V3WAl2C2 [P63/mmc] by DFT-r2SCAN -> bulk modulus B 197 GPa
ScSi2 [Cmcm] by DFT-r2SCAN -> bulk modulus B 93 GPa